[optB88-vdW//rev-vdW-DF2] the reaction Ti(Cp)* + H* → Ti* + CpH* on Si-terminated TiSi(210) (axes b < c < a) (remark: the same calculation in rev-vdW-DF2 missed its lab check; a lower minimum lies just before the saddle; only an estimate, as no saddle converged): energy barrier measured from the isolated adsorbed reactants = 2.72 eV
[DFT-r2SCAN] In2O3 (amorphous), In atom (bonded to 6 O; to 5 O without the defect; 2.89 Å from the defect) at interstitial H (charge +1; as a hydroxyl; nearest metals In at 2.4 Å, In at 2.4 Å, In at 2.8 Å, In at 2.9 Å and In at 3.3 Å) (remark: not checked against measurements; a learned potential made the glass; without the cell's charged background, about 0.2 eV higher per unit of positive charge; with the core hole its sign may differ): ΔEB(In 1s, initial state) with respect to the pristine-film In average = 0.01 eV, initial-state In 1s core-level shift (CLS) from the same atom's binding energy in the pristine structure = -0.05 eV
[rev-vdW-DF2] atomic bromine adsorbed as a layer on Si-terminated Mo5Si3(110), 1.01 nm² cell (remark: not checked against measurements; the surface itself rearranges; at best metastable in rev-vdW-DF2): average formation energy per adsorbate with respect to Br2 gas, 10.9 adsorbates/nm² = -1.06 eV
[RPBE//rev-vdW-DF2] reaction AlH(Me-amd)* → Al(Me-amd)* + H* on Rh(111), Me-amd: N,N'-dimethylacetamidinate (remark: this method puts whole depositions too far uphill): energy change of the surface reaction, each species adsorbed on its own = -0.01 eV
[optB88-vdW//r2SCAN+rVV10] clean TiN(100) surface, reaction SiH2I2 → SiH2I* + I* at a full inhibitor layer of aniline (bound by aniline → C6H6N* + ½ H2; 4.5 per nm²), less one molecule per cell,, 1.78 nm² cell (remark: not checked against measurements; an unconfirmed saddle): TS energy relative to separated reactants = -0.49 eV, Ea from the adsorbed state = 0.41 eV
[CCSD(T)//ωB97X-D3(BJ)] gaseous O2CH, name: the neutral radical of the formato ligand: adiabatic electron affinity (EA_a) = 3.57 eV
[transition-state theory on HSE06-D3(BJ)//r2SCAN+rVV10] amorphous TiO2 surface with an OH density of 4.1 nm⁻², HfCl4 adsorbed on a full inhibitor layer of acetylacetone (enol) (bound by Hacac + OH* → C5H7O2* + H2O; 2.0 per nm²), 1.46 nm² cell (remark: not checked against measurements; one patch of a glass that a learned potential made; with estimated vibrations): Arrhenius parameter Ea of molecular desorption at 250 °C = 2.14 eV, decadic logarithm of the molecular desorption rate constant in s⁻¹ at 150 °C = -7.1, decadic logarithm of the molecular desorption rate constant in s⁻¹ at 250 °C = -2.2, decadic logarithm of the molecular desorption rate constant in s⁻¹ at 350 °C = 1.1
[ωB97M-V//r2SCAN+rVV10] SnF4(001), reaction Sn* + 4 F* + NH3(g) → Sn vacancy + SnF4(NH3)(g) at a top Sn atom (originally bonded to 6 F), 1.65 nm² cell (remark: not checked against measurements): total reaction energy per atom removed = 3.01 eV